DFT results

We ran DFT (r2SCAN) on an extra H atom in amorphous TaC (in one cell, at the highest saddle of the easiest endless path, with nearby atoms C 1.76, Ta 1.83, Ta 1.92 Å away) (remark: a learned potential made the glass) and found that its partial charge on hydrogen from Bader analysis is -0.44 e, its approximate partial atomic volume of hydrogen is 2.0 Å3 and its max. host atom displacement (C moves most) is 0.24 Å.
We ran DFT (r2SCAN) on the H interstitial at a 1SSF(4,2) on (0001) in SiC (space group P63mc) (6H, Zhdanov sequence towards the Si face, q = +1) and found that its q_Bader(H) at the lowest-energy site near the fault centre is -0.03 e and its nearest-neighbor distance of H on the lowest site near the fault's middle is 1.112 Å.
We ran DFT (r2SCAN) on a H_i center in Ta5N6 (space group P63/mcm) (lowest-energy site, H coordinated by 1 N, host N pushed off lattice sites) (remark: the real crystal is probably full of vacancies, unlike this ideal one) and found that its q_Bader(H) is 0.43 e and its H Bader volume is 2.2 Å3.
When an additional H atom in a-W64B20N16 (single cell, lowest-energy site, W neighbors at 1.87, 1.95 and 1.95 Å) is calculated with DFT (r2SCAN) (remark: a learned potential made the glass), the partial charge on hydrogen from Bader analysis is -0.45 e, the approximate partial atomic volume of hydrogen is 2.2 Å3 and the max. host atom displacement (W moves most) is 0.37 Å.